DFT results

With transition-state theory on ωB97M-V//r2SCAN+rVV10, we obtain for the reaction O-H* + Ru(C6H6)(chd) → O-Ru(C6H6)(chd·H)* (Ru(C6H6)(chd) = (benzene)(1,3-cyclohexadiene)ruthenium) at a full inhibitor layer of (dimethylamino)trimethylsilane (bound by SiMe3(NMe2) + H* → SiC3H9* + C2H7N; 0.7 per nm²) on methylated a-SiO2 slab modeling SiOCH, bearing 2.8 Si-CH3 groups and 1.4 OH groups per nm² (at a gas pressure of 10 Pa, in a 1.45 nm² simulation cell) (remark: not checked against measurements; one patch of a glass that a learned potential made; the slab may have a lower form; with estimated vibrations) an Arrhenius activation energy of the surface reaction starting from the adsorbed state at 250 °C of 1.89 eV, a log10 k_fwd (k_fwd in s⁻¹, adsorbed reactant) at 250 °C of -6.6, a base-10 logarithm of the reverse rate coefficient in s⁻¹ at 250 °C of 0.2 and a base-10 logarithm of the per-site forward rate in s⁻¹ at 250 °C, assuming no reverse reaction of -14.5. Calculations on the reaction N-H* + Ru(EtCp)2 → N-Ru(EtCp)* + EtCpH (Ru(EtCp)2 = bis(ethylcyclopentadienyl)ruthenium) at a full inhibitor layer of trichloro(propyl)silane (bound by Si(nPr)Cl3 + H* → SiC3H7Cl2* + HCl; 2.6 per nm²) on amorphous Si3N4 with 4.3 NH2 and 4.3 NH per 100 Å² of surface (at a gas pressure of 10 Pa, in a 1.16 nm² simulation cell) with transition-state theory on r2SCAN+rVV10 (remark: not checked against measurements; a higher saddle may lie on the way; its edge-sharing tetrahedra may be unusually reactive; one patch of a glass that a learned potential made; the slab has a lower form; with estimated vibrations) yield an Arrhenius activation energy of the surface reaction starting from the adsorbed state at 250 °C of 4.08 eV, a lg(A/s⁻¹) for the forward reaction of the adsorbed reactant, T = 250 °C of 12.9, a log10 k_fwd (k_fwd in s⁻¹, adsorbed reactant) at 250 °C of -26.4, a base-10 logarithm of the reverse rate coefficient in s⁻¹ at 250 °C of 2.5 and a log10 of the reactive uptake coefficient at 250 °C of -37.6.